Calculated properties

r²SCAN predicts that the (1 1 0) surface plane of tetragonal Sc₅Ni₄Zn (space group P4/mmm) (film thickness 6.7 Å) (remark: doubtful) has a density of states within about 0.2 eV of the Fermi level of 0.746 states/eV per atom.